DFT results

| Compound | System | Method | Remark | Quadrupole coupling C_Q of ¹¹⁵In [MHz] |
|---|---|---|---|---|
| amorphous In-Ga-Zn oxide (In:Ga:Zn = 4:2:3) | In atom (bonded to 5 O; 3.75 Å from the defect) at an O vacancy holding one H (charge -1; as H on metal; the missing O was bonded to 3 In; nearest metals In at 1.4 Å, In at 2.1 Å, In at 2.3 Å, Zn at 2.9 Å and Zn at 3.3 Å) | HSE06 on r2SCAN geometries | such values missed their lab check, which had only other elements; a learned potential made the glass; it may ionize in a larger cell; metals trap two of the electrons, and in HSE06 such forms are almost never as stable as charge +1 | -227 |